At the PBEsol level, the band of the wag of NH2 bonded to N and Ru (mixed with the N-N stretch of NH2 bonded to N and Ru; skeletal bend at Ru bonded to two N and two O; one mode per cell) at the reacting site after the step O-Ru(EtCp)* + N2H4 → O-Ru(NHNH2)* + EtCpH (earlier: Ru(EtCp)(dmpd) binds at O-H and loses dmpd as Hdmpd; dmpd = 2,4-dimethylpentadienyl) on low-cristobalite SiO$_{2}$(101) (single-silanol coverage: 4.9 nm⁻²) (A$_{cell}$ = 1.6 nm²) (remark: such values missed their lab check in r2SCAN+rVV10; the product may have lower forms) shows a wave number (harmonic) of 1079 1/cm.
According to HSE06-D3//r2SCAN+rVV10, F$_{2}$ on the clean rutile TiO$_{2}$(110) surface (coverage 0.87 per nm², reacted: split into 2 × F (on Ti), 1 F-F bond opened) (remark: not checked against measurements; depends on the slab's thickness; other products may be lower) has an E$_{ads}$ for reactive adsorption from the gas phase (negative if exothermic) of -1.35 eV.
According to RPBE//rev-vdW-DF2, the reaction Ni(iPr-amd)* → Ni* + iPr-amd* on Al-terminated Ni2Al3(10-11) (iPr-amd: N,N'-diisopropylacetamidinate) has a forward activation barrier from the adsorbed reactant of 0.90 eV.
According to PBEsol ΔSCF on r2SCAN+rVV10 geometries, a C atom (in C4H10AlO; bonded to 3 H and Al) of reacted AlMe2(OiPr) (split into C4H10AlO (on Cu and O) and CH3 (on O)) on bare Cu$_{2}$O(111) surface (adsorbed at a surface density of 0.81 × 10¹⁴ per cm²) (remark: its lab check passed, but had no case like this; another termination may be more stable; the surface is metastable, as it has a lower form; includes a rearrangement of the slab; other products may be lower) has a C 1s binding energy (referenced to the vacuum level of the adsorbate-free surface, calibrated to one measured line) of 288.58 eV.